DFT results

PET-OMAD-S (machine-learned potential) predicts that CuIn₂Sn₂ (No. 42) has a maximum zone-centre vibrational frequency of the computational cell of 139.2 1/cm.
r2SCAN meta-GGA predicts that Sc₂GaCu₃O₆ (No. 12) has a maximum zone-centre vibrational frequency of the computational cell of 704.6 1/cm and an E_mix (ref. ScCuO₂ and GaCuO₂, both R3̄m) of 27.24 meV per atom.
r²SCAN+D4 gives Rb5AgO2Te (P4/mmm) a maximum zone-centre vibrational frequency of the computational cell of 524.7 1/cm.
r2SCAN meta-GGA predicts that HfSnO₄ (No. 15) has a maximum zone-centre vibrational frequency of the computational cell of 740.8 1/cm.
PET-OMat-S (machine-learned potential) gives HfNb₂Rh₆Zn₃ (No. 71) a maximum zone-centre vibrational frequency of the computational cell of 216.0 1/cm.
PET-OMAD-S+D3(BJ) (machine-learned potential) gives K₂TeBr₄I₂ (No. 139) a maximum zone-centre vibrational frequency of the computational cell of 204.3 1/cm.
r2SCAN meta-GGA gives Mg2NbN3 (Cmcm) a maximum zone-centre vibrational frequency of the computational cell of 814.8 1/cm.
HSE06 hybrid DFT predicts that Ag₂CdSiSe₂S₂ (No. 7) has a maximum zone-centre vibrational frequency of the computational cell of 512.6 1/cm and an E_mix (ref. Ag₂CdSiS₄ and Ag₂CdSiSe₄, both Pmn21) of 1.072 meV per atom.
EAM (force field) gives Fe2PdPt (I-4m2) a maximum zone-centre vibrational frequency of the computational cell of 243.4 1/cm.
r²SCAN+D3(BJ) gives In₂Al₄Se₃S₃ (No. 8) a maximum zone-centre vibrational frequency of the computational cell of 466.5 1/cm and an E_mix (ref. InAl₂S₃ and InAl₂Se₃, both C2/m) of -5.400 meV per atom.
PET-OMat-S (machine-learned potential) predicts that GeNb2GaSb2 (P-4m2) has a maximum zone-centre vibrational frequency of the computational cell of 234.4 1/cm.
EAM (force field) gives Zr₂CuPdAl₂ (No. 12) a maximum zone-centre vibrational frequency of the computational cell of 387.1 1/cm and an E_mix (ref. ZrCuAl and ZrPdAl, both Imma) of 0.504 meV per atom.
rVV10 gives GaTeI (No. 2) a maximum zone-centre vibrational frequency of the computational cell of 232.2 1/cm.
DFT (PBEsol) predicts that MgCd₂Se₃ (No. 36) has a maximum zone-centre vibrational frequency of the computational cell of 275.5 1/cm and an E_mix (ref. CdSe and MgSe, both P63mc) of 2.356 meV per atom.
DFT (PBEsol) gives cubic BaTiO3 (Pm-3m) a maximum zone-centre vibrational frequency of the computational cell of 745.6 1/cm.
PBE0 predicts that K2ZrClI3Br2 (Cm) (remark: doubtful: this method may have relaxed the cell to another structure than the given one) has a maximum zone-centre vibrational frequency of the computational cell of 293.5 1/cm.
r²SCAN+D3(BJ) gives Bi₇AsS₁₂ (No. 6) a maximum zone-centre vibrational frequency of the computational cell of 363.5 1/cm.
r2SCAN meta-GGA predicts that La₄C₄SO₃ (No. 8) has a maximum zone-centre vibrational frequency of the computational cell of 1914 1/cm.
HSE06 hybrid DFT gives LiCuIn₂Te₄ (No. 82) a maximum zone-centre vibrational frequency of the computational cell of 332.7 1/cm and an E_mix (ref. CuInTe₂ and LiInTe₂, both I4̄2d) of 4.435 meV per atom.
PET-OMat-S (machine-learned potential) predicts that Mn2RuAl2Ga (I4mm) has a maximum zone-centre vibrational frequency of the computational cell of 350.4 1/cm.
vdW-DF2 predicts that MoO₂F₂ (molybdenum difluoride dioxide) (No. 26) has a maximum zone-centre vibrational frequency of the computational cell of 954.9 1/cm.
HSE06 hybrid DFT predicts that AlGaS₂Se (No. 8) has a maximum zone-centre vibrational frequency of the computational cell of 438.8 1/cm.
r²SCAN+D3(BJ) gives MgY2O4 (Cmcm) a maximum zone-centre vibrational frequency of the computational cell of 597.5 1/cm.
r2SCAN meta-GGA gives ordered Na₀.₅Li₀.₅HSe (No. 1) a maximum zone-centre vibrational frequency of the computational cell of 2373 1/cm and an E_mix (ref. LiHSe and NaHSe, both Cc) of -1.408 meV per atom.
r2SCAN meta-GGA predicts that CaMnSi₂O₆ (No. 148) has a maximum zone-centre vibrational frequency of the computational cell of 1084 1/cm and a highest spin moment of any atom of 4.446 μB.
HSE06 hybrid DFT predicts that ordered Cd₀.₅Zn₀.₅S₀.₂₅Te₀.₂₅Se₀.₅ (No. 38) has a maximum zone-centre vibrational frequency of the computational cell of 265.8 1/cm and an E_mix (ref. Cd₂Zn₂STe₃ and Cd₂Zn₂SSe₃, both Amm2) of 14.09 meV per atom.
HSE06+D3(BJ) gives YInS₃ (No. 8) a maximum zone-centre vibrational frequency of the computational cell of 390.3 1/cm.
r2SCAN meta-GGA gives NaScCuAgCl₆ (No. 146) a maximum zone-centre vibrational frequency of the computational cell of 305.5 1/cm.
SevenNet-0 (machine-learned potential) predicts that KAgZn₃S₃O (No. 8) has a maximum zone-centre vibrational frequency of the computational cell of 461.4 1/cm.
DFT (PBEsol) gives Ag₂InSn₃ (No. 42) (remark: doubtful: the k-mesh, or the interpolation on it, may be too coarse) a maximum zone-centre vibrational frequency of the computational cell of 160.8 1/cm.
DFT (PBEsol) gives Al4S4TeSe (Imm2) a maximum zone-centre vibrational frequency of the computational cell of 487.9 1/cm and an E_mix (ref. Al₂S₂Se and Al₂S₂Te, both I41md) of 1.501 meV per atom.
HSE06 hybrid DFT predicts that ZnInGaTe2Se2 (C2) has a maximum zone-centre vibrational frequency of the computational cell of 228.0 1/cm and an E_mix (ref. ZnIn₂Te₂Se₂ and ZnGa₂Te₂Se₂, both C2) of 7.453 meV per atom.